DFT results

binary-encounter-Bethe (BEB) theory on Hartree-Fock orbitals with an ωB97M-V threshold gives gaseous SiHClI (name: chloroiodosilyl radical) (remark: not checked against measurements) an electron-impact total ionization cross section (TICS) at 10 eV of 0.230 Å², an electron-impact total ionization cross section (TICS) at 12 eV of 0.946 Å², an electron-impact total ionization cross section (TICS) at 15 eV of 2.73 Å², an electron-impact total ionization cross section (TICS) at 20 eV of 5.76 Å², an electron-impact total ionization cross section (TICS) at 30 eV of 9.35 Å² and an electron-impact total ionization cross section (TICS) at 50 eV of 11.6 Å². B2GP-PLYP-D3(BJ)//ωB97X-D3(BJ) gives the gas-phase dissociation TeCl(SMe) → TeCl + SMe (remark: not checked against measurements) a bond dissociation energy D_0 of 2.20 eV. RPBE on rev-vdW-DF2 geometries predicts that one Mn atom on a free-standing trigonal-prismatic (1H) NbS₂ monolayer missing one S atom from its upper face (remark: the same calculation in r2SCAN+rVV10 missed its lab check) has a binding energy at the global-minimum site with respect to the free atom, positive if bound of 2.96 eV, an E_TS − E_free atom for penetration through the sheet of -0.94 eV, a relative energy of the deepest site (zero: adatom on pristine sheet) of 0.43 eV and an energy difference between the penetration transition state and an adatom on the pristine sheet, positive if the transition state is higher of 2.45 eV. HSE06+D3(BJ) gives an S vacancy near the interface of h-BN on monolayer MoS2 (1.5 Å into the monolayer MoS2 from interface 2, at a site bonded to 3 Mo) (remark: one site in one model; includes a wider rearrangement of the stack; not converged with the cell's size; a broken-symmetry spin state; this method missed its lab check) a vertical level above valence band of monolayer MoS2 (charge 0 to -1) of 1.62 eV, an E(q = -1, geometry of q = 0) − E(q = -1, relaxed geometry) of 0.13 eV, a vertical level above valence band of monolayer MoS2 (charge -1 to 0) of 1.35 eV, an E(q = 0, geometry of q = -1) − E(q = 0, relaxed geometry) of 0.14 eV and a ΔQ between the relaxed geometries of charge states 0 and -1 of 48.5 amu^½ Å.